First-principles data

[RPA, on RPBE's structures] (010)-oriented CaPdZn surface in Pnma: RPA adsorption energy of H = -0.35 eV
[r2SCAN meta-GGA] Ba24NiZr5O36 in P-3: bulk elastic modulus = 82 GPa
[r2SCAN+rVV10] ordered Mg0.75Zn0.25Se in P-43m: surface energy γ of the (001) face with its energetically favored termination = 0.639 J m⁻²
[r2SCAN+rVV10] TiTaOs2 in Fm-3m, (331) surface: work function φ = 4.34 eV
[r2SCAN meta-GGA] YTaB4 in Pbam: modulus of rigidity (G) = 188 GPa, Young's modulus of elasticity = 438 GPa
[r2SCAN+rVV10] α-quartz BeF2 in P3121: modulus of rigidity (G) = 26 GPa, Young's modulus of elasticity = 60 GPa
[r2SCAN+rVV10, without spin-orbit coupling, over all directions] InGaS3 in P61: electron effective mass = 0.25 m_0
[r2SCAN+rVV10] (100)-oriented EuZn2Sn2 surface in P4/nmm: work function φ = 3.90 eV